Simulation summary

V (Im-3m), Sn substituting for V, 1 in 32; HSE12s; DOS within ~0.4 eV of E_F: 1.142 states/eV per atom